Al(111) (clean surface), surface Al atom (bonded to 8 Al, and to Cl of the adsorbate; 0.1 Å above the adsorbate-free surface's top heavy atom) beside reacted ClF3 (split into Cl (on Al) and 3 × F (on Al)), coverage 0.91 per nm²
functional: r²SCAN+rVV10
remark: other products may be lower
shortest bond length Al-Al: 2.73 Å
longest bond length Al-Al: 2.92 Å
bond length Al-Cl (to the adsorbate): 2.42 Å